{"compound": "regular hafnium–oxygen bond near the interface of amorphous HfO₂ deposited on amorphous SiO₂ (model 2)", "system": "0.9 Å into the amorphous HfO2 from interface 1, total charge 0, reaction: among the atoms of Hf-O + H2, a step that breaks Hf-O and H-H and forms Hf-O, Hf-H, Hf-O and O-H", "method": "r2SCAN + transition-state theory with a kT/h prefactor", "remark": "one path at one site in one model; a more direct path may be much lower; may include a change elsewhere in the stack; not checked against measurements", "log10 of the zero-point-corrected forward rate per second (at 125 °C)": 4.9, "log10 of the zero-point-corrected forward rate per second (at 400 °C)": 8.4}
{"compound": "V_O near the interfaces of SiO₂ on the two polar faces of 4H-SiC", "system": "3.5 Å into the amorphous SiO2 from interface 1, the Si face, (0001), of 4H-SiC against SiO2, total charge 0, reaction: Si-Si + HF → Si-F + H-Si", "method": "r2SCAN+rVV10 + transition-state theory with a kT/h prefactor", "remark": "one path at one site in one model; only one step of a longer route, starting from an intermediate; not checked against measurements", "log10 of the zero-point-corrected forward rate per second (at 125 °C)": 5.6, "log10 of the zero-point-corrected forward rate per second (at 400 °C)": 8.8, "log10 of the zero-point-corrected reverse rate per second (at 125 °C)": -26.4, "log10 of the zero-point-corrected reverse rate per second (at 400 °C)": -10.1}
{"compound": "a regular Si-O bond near the interface of SiO2 on GaN(1-100)", "system": "1.3 Å into the amorphous SiO2 from interface 1, total charge 0, reaction: Si-O + HF → Si-F + H-O", "method": "r2SCAN+rVV10 + transition-state theory with a kT/h prefactor", "remark": "one path at one site in one model; not checked against measurements", "log10 of the zero-point-corrected forward rate per second (at 125 °C)": -7.3, "log10 of the zero-point-corrected forward rate per second (at 400 °C)": 1.2, "log10 of the zero-point-corrected reverse rate per second (at 125 °C)": 4.1, "log10 of the zero-point-corrected reverse rate per second (at 400 °C)": 7.9}
{"compound": "near-interface Si dangling bond with one Ge and two Si back-bonds under HfO₂/SiO₂ on Si-strained Si₀.₇₅Ge₀.₂₅(001)", "system": "0.4 Å into the Si0.75Ge0.25 from interface 1, the upper (001) face of Si0.75Ge0.25 against SiO2, total charge 0, reaction: Si-H + H2O → Si-OH + H2", "method": "r2SCAN+rVV10 + transition-state theory with a kT/h prefactor", "remark": "one path at one site in one model; more than one step, with one saddle converged; not checked against measurements", "log10 of the zero-point-corrected forward rate per second (at 125 °C)": -22.8, "log10 of the zero-point-corrected forward rate per second (at 400 °C)": -8.0}
{"compound": "a Si dangling bond (backed by two O and one Si) near the interface of SiO2 on Si(111)", "system": "1.4 Å into the amorphous SiO2 from interface 1, total charge 0, reaction: Si-H + HF → Si-F + H2", "method": "HISS + transition-state theory with a kT/h prefactor", "remark": "one path at one site in one model; an end point may not be fully relaxed; not checked against measurements", "log10 of the zero-point-corrected forward rate per second (at 125 °C)": -0.2, "log10 of the zero-point-corrected forward rate per second (at 400 °C)": 5.4}
{"compound": "singly coordinated O bonded to one Hf near the a-HfO₂/monolayer WSe₂ interface", "system": "1.2 Å into the amorphous HfO2 from interface 1, total charge 0, reaction: O-H → bare O + H on a nearby anion", "method": "RPBE + transition-state theory with a kT/h prefactor", "remark": "one path at one site in one model; not checked against measurements", "log10 of the zero-point-corrected forward rate per second (at 125 °C)": -7.2, "log10 of the zero-point-corrected forward rate per second (at 400 °C)": 1.2, "log10 of the zero-point-corrected reverse rate per second (at 125 °C)": 7.7, "log10 of the zero-point-corrected reverse rate per second (at 400 °C)": 10.1}
{"compound": "As dangling bond (back-bonded to two Ga and one Al) near the Al₂O₃/As-terminated GaAs(001) interface", "system": "1.0 Å into the GaAs from interface 2, the lower As-terminated (001) face of GaAs against Al2O3, total charge 0, reaction: As-H + H2O → As-OH + H2", "method": "HSE06 + transition-state theory with a kT/h prefactor", "remark": "one path at one site in one model; more than one step, with one saddle converged; not checked against measurements", "log10 of the zero-point-corrected forward rate per second (at 125 °C)": -20.8, "log10 of the zero-point-corrected forward rate per second (at 400 °C)": -6.8, "log10 of the zero-point-corrected reverse rate per second (at 125 °C)": -23.4, "log10 of the zero-point-corrected reverse rate per second (at 400 °C)": -8.3}
{"compound": "O vacancy near the interface of SiO₂ on Si-strained Si₀.₇₅Ge₀.₂₅(110)", "system": "0.1 Å into the Si0.75Ge0.25 from interface 1, total charge 0, reaction: Si-Si + H2O → Si-OH + H-Si", "method": "HSE06 + transition-state theory with a kT/h prefactor", "remark": "one path at one site in one model; an end point may not be fully relaxed; not checked against measurements", "log10 of the zero-point-corrected forward rate per second (at 125 °C)": -4.1, "log10 of the zero-point-corrected forward rate per second (at 400 °C)": 3.1, "log10 of the zero-point-corrected reverse rate per second (at 125 °C)": -11.6, "log10 of the zero-point-corrected reverse rate per second (at 400 °C)": -1.3}
{"compound": "dangling bond of C3≡Si• type near the Al₂O₃/4H-SiC(0001) interface", "system": "0.8 Å into the 4H-SiC from interface 1, the Si face, (0001), of 4H-SiC against Al2O3, total charge 0, reaction: Si-H → H in one of that atom's back bonds", "method": "HSE06 + transition-state theory with a kT/h prefactor", "remark": "one path at one site in one model; this method missed its lab check", "log10 of the zero-point-corrected forward rate per second (at 125 °C)": -29.0, "log10 of the zero-point-corrected forward rate per second (at 400 °C)": -11.6}
{"compound": "a Si dangling bond (backed by two Si and one O) near the interface of HfO2 on Si(001)", "system": "0.4 Å into the Si from interface 1, the upper (001) face of Si against HfO2, total charge 0, reaction: Si-F + H2O → Si-OH + HF", "method": "RPBE + transition-state theory with a kT/h prefactor", "remark": "one path at one site in one model; an end point may not be fully relaxed; more than one step, with one saddle converged; not checked against measurements", "log10 of the zero-point-corrected forward rate per second (at 125 °C)": 6.7, "log10 of the zero-point-corrected forward rate per second (at 400 °C)": 9.4}
{"compound": "N dangling bond (backed by two Ga and one Al) near the interface of SiO₂ on the polar faces of Al₀.₂₅Ga₀.₇₅N", "system": "0.8 Å into the Al0.25Ga0.75N from interface 2, the N face, (000-1), of Al0.25Ga0.75N against SiO2, total charge 0, reaction: N-H → bare N + H on a nearby anion", "method": "HSE06 + transition-state theory with a kT/h prefactor", "remark": "one path at one site in one model; not checked against measurements", "log10 of the zero-point-corrected forward rate per second (at 125 °C)": -3.1, "log10 of the zero-point-corrected forward rate per second (at 400 °C)": 3.7}
{"compound": "O DB with two Al back bonds near the amorphous Al₂O₃/monolayer MoS₂ interface", "system": "2.1 Å into the amorphous Al2O3 from interface 2, total charge 0, reaction: O-H → bare O + H on a nearby anion", "method": "RPBE + transition-state theory with a kT/h prefactor", "remark": "one path at one site in one model; not checked against measurements", "log10 of the zero-point-corrected forward rate per second (at 125 °C)": -3.0, "log10 of the zero-point-corrected forward rate per second (at 400 °C)": 3.7, "log10 of the zero-point-corrected reverse rate per second (at 125 °C)": 7.9, "log10 of the zero-point-corrected reverse rate per second (at 400 °C)": 10.2}
{"compound": "As dangling bond (backed by one Al, one Ga and one In) near the interface of Al₂O₃ on As-terminated In₀.₅Ga₀.₅As(001)", "system": "1.1 Å into the In0.5Ga0.5As from interface 1, the upper As-terminated (001) face of In0.5Ga0.5As against Al2O3, total charge 0, reaction: As-H + H′2 → As-H′ + HH′", "method": "r2SCAN + transition-state theory with a kT/h prefactor", "remark": "one path at one site in one model; an end point may not be fully relaxed; more than one step, with one saddle converged; not checked against measurements", "log10 of the zero-point-corrected forward rate per second (at 125 °C)": 5.4, "log10 of the zero-point-corrected forward rate per second (at 400 °C)": 8.7}
{"compound": "non-defective Si-O bond near the SiO₂-on-Ge(001) interface", "system": "1.8 Å into the amorphous SiO2 from interface 1, total charge 0, reaction: Si-O + H2 → Si-H + H-O", "method": "RPBE + transition-state theory with a kT/h prefactor", "remark": "one path at one site in one model; may include a change elsewhere in the stack; not checked against measurements", "log10 of the zero-point-corrected forward rate per second (at 125 °C)": -18.4, "log10 of the zero-point-corrected forward rate per second (at 400 °C)": -5.4, "log10 of the zero-point-corrected reverse rate per second (at 125 °C)": 0.0, "log10 of the zero-point-corrected reverse rate per second (at 400 °C)": 5.5}
{"compound": "an O vacancy near the interface of SiO2 on Si0.5Ge0.5(001) strained to Si", "system": "0.9 Å into the Si0.5Ge0.5 from interface 1, total charge 0, reaction: among the atoms of Si-Si + NH3, a step that breaks N-H and forms Si-H", "method": "RPBE + transition-state theory with a kT/h prefactor", "remark": "one path at one site in one model; a more direct path may be much lower; not checked against measurements", "log10 of the zero-point-corrected forward rate per second (at 125 °C)": 7.4, "log10 of the zero-point-corrected forward rate per second (at 400 °C)": 9.9, "log10 of the zero-point-corrected reverse rate per second (at 125 °C)": 4.5, "log10 of the zero-point-corrected reverse rate per second (at 400 °C)": 8.2}
{"compound": "O-vacancy defect near the interface between HfO₂ and GaAs(110)", "system": "0.0 Å into the GaAs from interface 1, the upper (110) face of GaAs against HfO2, total charge +1, reaction: H in the O vacancy → the vacancy + H on a nearby anion", "method": "HSE06 + transition-state theory with a kT/h prefactor", "remark": "one path at one site in one model; not checked against measurements", "log10 of the zero-point-corrected forward rate per second (at 125 °C)": -5.8, "log10 of the zero-point-corrected forward rate per second (at 400 °C)": 2.1, "log10 of the zero-point-corrected reverse rate per second (at 125 °C)": 6.7, "log10 of the zero-point-corrected reverse rate per second (at 400 °C)": 9.4}
{"compound": "threefold-coordinated Ge atom with one dangling bond and three Ge neighbours, near the interface between HfO₂ and Ge(001)", "system": "0.7 Å into the Ge from interface 2, the lower (001) face of Ge against HfO2, total charge 0, reaction: Ge-H + H2O → Ge-OH + H2", "method": "RPBE + transition-state theory with a kT/h prefactor", "remark": "one path at one site in one model; may include a change elsewhere in the stack; not checked against measurements", "log10 of the zero-point-corrected forward rate per second (at 125 °C)": 1.5, "log10 of the zero-point-corrected forward rate per second (at 400 °C)": 6.4, "log10 of the zero-point-corrected reverse rate per second (at 125 °C)": -9.7, "log10 of the zero-point-corrected reverse rate per second (at 400 °C)": -0.2}
{"compound": "O vacancy near the interface of Al-doped HfO₂/SiO₂ on Si(001)", "system": "0.8 Å into the amorphous SiO2 from interface 2, the first interface of SiO2 with HfO2, total charge +1, reaction: among the atoms of Si-H-Si, a step that breaks Si-H, O-Si and Hf-O and forms Si-Si, O-Hf, O-Hf, O-H, O-Hf and O-Al", "method": "HSE06 + transition-state theory with a kT/h prefactor", "remark": "one path at one site in one model; a more direct path may be much lower; an end point may not be fully relaxed; may include a change elsewhere in the stack; the start differs between HSE06 and r2SCAN; not checked against measurements", "log10 of the zero-point-corrected forward rate per second (at 125 °C)": -22.2, "log10 of the zero-point-corrected forward rate per second (at 400 °C)": -7.7}
{"compound": "near-interface Ge dangling bond backed by three O, GeO₂ on Ge(001)", "system": "3.7 Å into the amorphous GeO2 from interface 2, total charge 0, reaction: Ge-Cl + H2O → Ge-OH + HCl", "method": "RPBE + transition-state theory with a kT/h prefactor", "remark": "one path at one site in one model; an end point may not be fully relaxed; not checked against measurements", "log10 of the zero-point-corrected forward rate per second (at 125 °C)": 7.3, "log10 of the zero-point-corrected forward rate per second (at 400 °C)": 9.8, "log10 of the zero-point-corrected reverse rate per second (at 125 °C)": -1.9, "log10 of the zero-point-corrected reverse rate per second (at 400 °C)": 4.4}
{"compound": "O-vacancy defect near the interface between Al₂O₃ and Al₀.₂₅Ga₀.₇₅N(0001)", "system": "4.8 Å into the amorphous Al2O3 from interface 1, the Ga face, (0001), of Al0.25Ga0.75N against Al2O3, total charge +2, reaction: H in the O vacancy + H on a nearby anion → the vacancy + H2", "method": "HSE06 + transition-state theory with a kT/h prefactor", "remark": "one path at one site in one model; not checked against measurements", "log10 of the zero-point-corrected forward rate per second (at 125 °C)": -0.8, "log10 of the zero-point-corrected forward rate per second (at 400 °C)": 5.1, "log10 of the zero-point-corrected reverse rate per second (at 125 °C)": 9.3, "log10 of the zero-point-corrected reverse rate per second (at 400 °C)": 11.0}
{"compound": "near-interfacial O vacancy in the am-Al₂O₃/ZnO(112̄0) heterostructure", "system": "0.5 Å into the ZnO from interface 1, total charge +2, reaction: H in the O vacancy + H on a nearby anion → the vacancy + H2", "method": "HISS + transition-state theory with a kT/h prefactor", "remark": "one path at one site in one model; the reactants have a lower arrangement; not checked against measurements", "log10 of the zero-point-corrected forward rate per second (at 125 °C)": 1.2, "log10 of the zero-point-corrected forward rate per second (at 400 °C)": 6.2}
{"compound": "ordinary Zr-O bond near the o-phase Hf₀.₅Zr₀.₅O₂(100)/a-SiO₂ interface", "system": "0.6 Å into the orthorhombic Hf0.5Zr0.5O2 from interface 1, total charge 0, reaction: Zr-O + H2 → Zr-H + H-O", "method": "r2SCAN+rVV10 + transition-state theory with a kT/h prefactor", "remark": "one path at one site in one model; not checked against measurements", "log10 of the zero-point-corrected forward rate per second (at 125 °C)": -8.7, "log10 of the zero-point-corrected forward rate per second (at 400 °C)": 0.4, "log10 of the zero-point-corrected reverse rate per second (at 125 °C)": 4.2, "log10 of the zero-point-corrected reverse rate per second (at 400 °C)": 8.0}
{"compound": "a Ge dangling bond (backed by two Ge and one Si) near the interface of SiO2 on relaxed Si0.25Ge0.75(001)", "system": "0.5 Å into the Si0.25Ge0.75 from interface 2, total charge 0, reaction: Ge-H + HF → Ge-F + H2", "method": "r2SCAN + transition-state theory with a kT/h prefactor", "remark": "one path at one site in one model; not checked against measurements", "log10 of the zero-point-corrected forward rate per second (at 125 °C)": -5.5, "log10 of the zero-point-corrected forward rate per second (at 400 °C)": 2.3}
{"compound": "host O atom near the interface of a-HfO₂ on a-InGaZnO₄", "system": "5.6 Å into the amorphous HfO2 from interface 2, total charge +1, reaction: O-H → H on another O, sought towards the channel's middle", "method": "HISS + transition-state theory with a kT/h prefactor", "remark": "one path at one site in one model; not checked against measurements", "log10 of the zero-point-corrected forward rate per second (at 125 °C)": -1.4, "log10 of the zero-point-corrected forward rate per second (at 400 °C)": 4.7, "log10 of the zero-point-corrected reverse rate per second (at 125 °C)": -6.7, "log10 of the zero-point-corrected reverse rate per second (at 400 °C)": 1.5}